Computed values

InGaAl2O6 (Cm, #8) by PBEsol+D3(BJ) → directionally averaged hole effective mass (harmonic mean) 3.200 m0
Li2AgF3 (C2/m, #12) by BLYP (remark: doubtful: it relaxed to a cell whose proportions differ from the given one's by over 8%) → E_form -2.6 eV/atom